Computed values

We ran vdW-DF-C09 on Ca2IrRhO6 (space group C2/m) (remark: doubtful: it includes the strain energy of another functional's geometry) and found that its excess enthalpy over a mechanical mixture of Cmcm CaIrO3 and Cmcm CaRhO3 is -11.23 meV atom⁻¹.